First-principles data

With r2SCAN+rVV10, we obtain for Cd8SbAsP2I4 (space group P-4, tetragonal) a crystallographic density Dx of 5.18 g cm⁻³, an energy relative to competing phases of 28 meV atom⁻¹ and an E_coh per atom of 2.16 eV atom⁻¹.
With r2SCAN+rVV10, we obtain for ZnSb2 (zinc antimonide) (space group P43212, tetragonal) a crystallographic density Dx of 6.37 g cm⁻³, an energy relative to competing phases of 73 meV atom⁻¹ and an E_coh per atom of 2.41 eV atom⁻¹.
Calculations on ZrTiTe3 (zirconium titanium telluride) (space group R-3, rhombohedral) with r2SCAN yield an atomic volume of 28 Å^3/atom.
With HSE06, we obtain for Fe2HfGe (iron hafnium germanide) (space group Fm-3m, cubic) a calculated electronic band gap of 1.7 eV.